## beta-tellurium trioxide
AFQMC on cohesion (against r²SCAN) results
cohesive energy correction ΔE_coh from AFQMC: -0.07 eV per atom

## chalcopyrite-type LiPN₂
AFQMC on cohesion (against r²SCAN) results
cohesive energy correction ΔE_coh from AFQMC: 0.04 eV per atom

## K₂HgSnSe₄ (space group I4̄2m)
AFQMC on cohesion (against r²SCAN) results
cohesive energy correction ΔE_coh from AFQMC: 0.07 eV per atom

## K₂P (space group R3̄m)
AFQMC on cohesion (against r²SCAN) results
cohesive energy correction ΔE_coh from AFQMC: 0.01 eV per atom

## LiGe₃SbTe₅ (space group Cm)
AFQMC on cohesion (against r²SCAN) results
cohesive energy correction ΔE_coh from AFQMC: 0.13 eV per atom

## calcium molybdate (space group F4̄3m)
AFQMC on cohesion (against r²SCAN) results
cohesive energy correction ΔE_coh from AFQMC: -0.09 eV per atom

## sulphur (space group R3̄)
AFQMC on cohesion (against r²SCAN+rVV10) results
cohesive energy correction ΔE_coh from AFQMC: -0.04 eV per atom

## ScP5 (space group P21/m)
AFQMC on cohesion (against r²SCAN+rVV10) results
cohesive energy correction ΔE_coh from AFQMC: -0.10 eV per atom

## BYNO (space group Fm3̄m)
AFQMC on cohesion (against r²SCAN) results
cohesive energy correction ΔE_coh from AFQMC: 0.06 eV per atom

## Na₂HgGeSe₄ (space group I4̄2m)
AFQMC on cohesion (against r²SCAN) results
cohesive energy correction ΔE_coh from AFQMC: 0.08 eV per atom

## LiCa₄B₃N₆ (space group Im3̄m)
AFQMC on cohesion (against r²SCAN) results
cohesive energy correction ΔE_coh from AFQMC: -0.11 eV per atom

## HgPt3O6 (space group Cmmm)
AFQMC on cohesion (against r²SCAN) results
cohesive energy correction ΔE_coh from AFQMC: -0.05 eV per atom

## Si2BP (space group I-42d)
AFQMC on cohesion (against r²SCAN+rVV10) results
cohesive energy correction ΔE_coh from AFQMC: -0.13 eV per atom

## Li₄AgF₅ (space group C2/m)
AFQMC on cohesion (against r²SCAN) results
cohesive energy correction ΔE_coh from AFQMC: 0.01 eV per atom

## Sc₄C₃ (space group I4̄3d)
AFQMC on cohesion (against r²SCAN) results
cohesive energy correction ΔE_coh from AFQMC: -0.15 eV per atom

## ZnGaAsS (space group R3m)
AFQMC on cohesion (against r²SCAN) results
cohesive energy correction ΔE_coh from AFQMC: 0.05 eV per atom

## Ba₂(O₂)F₂ (space group C2/m)
AFQMC on cohesion (against r²SCAN) results
cohesive energy correction ΔE_coh from AFQMC: -0.08 eV per atom

## Al₃BC₃ (space group P6₃/mmc)
AFQMC on cohesion (against r²SCAN) results
cohesive energy correction ΔE_coh from AFQMC: -0.14 eV per atom

## ZnBe₃Te₄ (space group P4̄3m)
AFQMC on cohesion (against r²SCAN) results
cohesive energy correction ΔE_coh from AFQMC: -0.04 eV per atom

## Na3LiS4 (space group P-6m2)
AFQMC on cohesion (against r²SCAN+rVV10) results
cohesive energy correction ΔE_coh from AFQMC: -0.04 eV per atom

## ZnGaPS (space group R3m)
AFQMC on cohesion (against r²SCAN+rVV10) results
cohesive energy correction ΔE_coh from AFQMC: -0.09 eV per atom

## ordered Mg₀.₅Cd₀.₅O (space group I4₁/amd)
AFQMC on cohesion (against r²SCAN) results
cohesive energy correction ΔE_coh from AFQMC: -0.03 eV per atom

## Ag₂AlBO₄ (space group I4̄)
AFQMC on cohesion (against r²SCAN) results
cohesive energy correction ΔE_coh from AFQMC: -0.03 eV per atom

## SrCaAl₄O₈ (space group Imm2)
AFQMC on cohesion (against r²SCAN) results
cohesive energy correction ΔE_coh from AFQMC: -0.04 eV per atom

## AgZnGaS3 (space group Cm)
AFQMC on cohesion (against r²SCAN) results
cohesive energy correction ΔE_coh from AFQMC: 0.07 eV per atom

## elpasolite Rb₂KGaF₆
AFQMC on cohesion (against r²SCAN) results
cohesive energy correction ΔE_coh from AFQMC: 0.01 eV per atom

## thallium indium disulfide (space group R3̄m)
AFQMC on cohesion (against r²SCAN) results
cohesive energy correction ΔE_coh from AFQMC: 0.16 eV per atom

## PbZrO4 (space group P2/c)
AFQMC on cohesion (against r²SCAN) results
cohesive energy correction ΔE_coh from AFQMC: 0.18 eV per atom

## AgGa₃As₂Se₂ (space group P4̄m2)
AFQMC on cohesion (against r²SCAN+rVV10) results
cohesive energy correction ΔE_coh from AFQMC: -0.10 eV per atom

## Li₂BeI₄ (space group I4̄)
AFQMC on cohesion (against r²SCAN+rVV10) results
cohesive energy correction ΔE_coh from AFQMC: -0.01 eV per atom

## CuCd₂GaTe₄ (space group I4̄2m)
AFQMC on cohesion (against r²SCAN+rVV10) results
cohesive energy correction ΔE_coh from AFQMC: -0.15 eV per atom

## RbSbS₃ (space group P2₁)
AFQMC on cohesion (against r²SCAN+rVV10) results
cohesive energy correction ΔE_coh from AFQMC: -0.07 eV per atom